First-principles data

compound	space group	method	decomposition energy ΔE$_d$ (compound minus competing phases) [meV atom⁻¹]
BaBeGeO$_4$	I-4	r2SCAN	11